When the (001) surface of Au2Al (space group I41/amd) (17.1 Å film) is calculated with r²SCAN, the E_vac − E_F is 4.62 eV.

We ran r²SCAN on the (112̄0) surface of rhombohedral TaNbC₂ (space group R3m) (6.2 Å thick) and found that its E_vac − E_F is 3.87 eV.

When a (001) surface slab of Fe₄Zn₃ (slab thickness ca. 10 Å, Miller indices {100} referred to the underlying cubic lattice) is calculated with PBEsol+SOC, the E_vac − E_F is 3.96 eV.

When the (010) surface of orthorhombic Co₆Al₅Ge (space group Cmmm) (6.0 Å thick) is calculated with BEEF-vdW, the E_vac − E_F is 5.03 eV.

When a (100) film of GaSb (about 14 Å thick, with Bi for the outermost Sb) is calculated with vdW-DF3-opt1, the E_vac − E_F is 4.37 eV.

We ran r²SCAN on the (110) surface of HfNb2CN2 (space group I4mm) (8.9 Å film) and found that its E_vac − E_F is 2.90 eV.

When the (110) surface of tetragonal ScHf₄Rh₅ (space group P4/mmm) (4.6 Å thick) is calculated with HISS, the E_vac − E_F is 3.90 eV.

We ran HSE06 on the (10-10) surface of FePt2 (space group P-62m) (6.4 Å film) and found that its E_vac − E_F is 5.03 eV.